HSE06 on r2SCAN geometries predicts that an O atom (bonded to 2 In and 1 Ga at 1.87 to 2.22 Å) in amorphous form of InGaZnO4 (quenched structure 8, no defects) (remark: such values missed their lab check; a learned potential made the glass) has a quadrupole coupling C_Q of ¹⁷O of 5.14 MHz.